monoclinic ZrO2 in P21/c, Ir on Zr's site, charge +2, spin 3/2, about C1 symmetry, nucleus: O with 1 Ir at 1.94 Å and 3 Zr at 2.29 to 2.67 Å, 1.94 Å from the atom with the most spin by HSE06 hybrid DFT → net p spin on the atom (in its PAW sphere) 0.184 electrons